{"formula": "SrCaZnAs2", "sg": "Cmc21, #36", "case": "at 300 K", "xc": "r2SCAN+rVV10", "phonon frequency below which 50% of the heat is carried for a grain size of 100 nm [cm^-1]": 61, "phonon frequency below which 90% of the heat is carried for a grain size of 100 nm [cm^-1]": 148}
{"formula": "SrCo2F6", "sg": "P-31m, #162", "xc": "r2SCAN+U", "c_V(298 K) [J/(g K)]": 0.614}